DFT results

When MgCu6Zn6 [Immm] is calculated with DFT-r2SCAN, the interband ε2 (0.5 eV) is 64, the interband ε2 (0.75 eV) is 42, the interband ε2 (1 eV) is 46, the interband ε2 (1.25 eV) is 37, the interband ε2 (1.5 eV) is 33 and the interband ε2 (2 eV) is 22.

We ran DFT-r2SCAN on orthorhombic ZrNiZn2 [No. 63] and found that its interband ε2 (0.5 eV) is 69, its interband ε2 (0.75 eV) is 46, its interband ε2 (1 eV) is 31, its interband ε2 (1.25 eV) is 24, its interband ε2 (1.5 eV) is 26 and its interband ε2 (2 eV) is 23.

We ran DFT-r2SCAN on orthorhombic Ca6RhAg5 [No. 65] and found that its interband ε2 (3 eV) is 3.9 and its interband ε2 (5 eV) is 4.3.

When tetragonal SrZnAs2 [No. 139] is calculated with DFT-r2SCAN, the interband ε2 (0.5 eV) is 6.1, the interband ε2 (0.75 eV) is 13, the interband ε2 (1 eV) is 4.6, the interband ε2 (1.25 eV) is 2.5, the interband ε2 (1.5 eV) is 2.0 and the interband ε2 (2 eV) is 1.6.

When hexagonal Zr5InPb3 [No. 193] is calculated with DFT-r2SCAN, the interband ε2 (0.5 eV) is 53, the interband ε2 (0.75 eV) is 31, the interband ε2 (1 eV) is 24, the interband ε2 (1.25 eV) is 19, the interband ε2 (1.5 eV) is 22 and the interband ε2 (2 eV) is 19.

We ran DFT-r2SCAN on tetragonal Pd6BiSb [No. 123] and found that its interband ε2 (3 eV) is 11 and its interband ε2 (5 eV) is 7.2.

We ran DFT-r2SCAN on tetragonal PrNi2Ge2 [No. 139] and found that its interband ε2 (0.5 eV) is 54, its interband ε2 (0.75 eV) is 26, its interband ε2 (1 eV) is 15, its interband ε2 (1.25 eV) is 11, its interband ε2 (1.5 eV) is 10 and its interband ε2 (2 eV) is 9.2.

When CsCl-type RhIn is calculated with DFT-r2SCAN, the interband ε2 (3 eV) is 11 and the interband ε2 (5 eV) is 12.

When trigonal Pd3PtIn2Te6 [No. 164] is calculated with r2SCAN+rVV10, the interband ε2 (3 eV) is 11 and the interband ε2 (5 eV) is 5.1.

We ran DFT-r2SCAN on hexagonal HfSe [No. 194] and found that its interband ε2 (3 eV) is 12 and its interband ε2 (5 eV) is 8.5.

We ran DFT-r2SCAN on orthorhombic Pd2Cu3Au [No. 65] and found that its interband ε2 (0.5 eV) is 58, its interband ε2 (0.75 eV) is 21, its interband ε2 (1 eV) is 22, its interband ε2 (1.25 eV) is 24, its interband ε2 (1.5 eV) is 26 and its interband ε2 (2 eV) is 17.

When hexagonal Y3RhIrPtZn3 [No. 174] is calculated with DFT-r2SCAN, the interband ε2 (3 eV) is 15 and the interband ε2 (5 eV) is 6.7.

We ran DFT-r2SCAN on cubic MnIrCuGa [No. 216] and found that its interband ε2 (0.5 eV) is 34, its interband ε2 (0.75 eV) is 35, its interband ε2 (1 eV) is 29, its interband ε2 (1.25 eV) is 33, its interband ε2 (1.5 eV) is 29 and its interband ε2 (2 eV) is 19.

When tetragonal PtAuGa4 [No. 123] is calculated with DFT-r2SCAN, the interband ε2 (3 eV) is 17 and the interband ε2 (5 eV) is 4.2.

When Ca3Mg7Ag2 [R-3m] is calculated with DFT-r2SCAN, the interband ε2 (0.5 eV) is 88, the interband ε2 (0.75 eV) is 52, the interband ε2 (1 eV) is 31, the interband ε2 (1.25 eV) is 18, the interband ε2 (1.5 eV) is 9.8 and the interband ε2 (2 eV) is 5.1.

When orthorhombic Ti3Ru4Ge [No. 47] is calculated with DFT-r2SCAN, the interband ε2 (3 eV) is 31 and the interband ε2 (5 eV) is 14.